diamond cubic Si (Fd-3m), interstitial F next to interstitial O, charge 0, spin 1/2, about Cs symmetry, nucleus: Si with 4 Si at 2.35 to 2.37 Å, 3.16 Å from the atom with the most spin, mean of 2 alike
functional: PBEsol on HSE06 geometries
remark: this charge is never the stable one; the isotropic part lacks core polarization
isotropic ²⁹Si hyperfine coupling a: -31.0 MHz
axial ²⁹Si hyperfine coupling b (A∥ = a + 2b): 0.58 MHz